Computed values

Formula & Theory & Remark & Energy barrier measured from the isolated adsorbed reactants [eV] \\
\hline
reaction of adsorbed Zn(C2H5) with adsorbed RuCl4 to form adsorbed Zn(C2H5)Cl and RuCl3 on Ru(0001) & r2SCAN+rVV10//rev-vdW-DF2 & the same calculation in rev-vdW-DF2 missed its lab check; DFT didn't follow the whole path; a reactant or product has no intact minimum & 3.11 \\